Calculated properties

With vdW-DF-C09, we obtain for ZnMgO2 [Ima2] (+2.25% uniaxial strain along [010]) a hole mass (harmonic mean over directions) of 0.754 m_e, an energy relative to the unstrained cell of 1.629 meV/atom and a uniaxial stress, positive in tension of 1.954 GPa.
With rSCAN, we obtain for LiNbO3-type MgSiO3 a hole mass (harmonic mean over directions) of 1.782 m_e.
Calculations on Sr2AlTaO6 [P4/mmm] (+1.5% biaxial strain in the (001) plane, other dimensions held) with GGA-PBE (remark: doubtful) yield a hole mass (harmonic mean over directions) of 1.441 m_e.
Calculations on TiSiO4 [P-3m1] (on the lattice of GeSiO4) with r²SCAN yield a hole mass (harmonic mean over directions) of 1.166 m_e.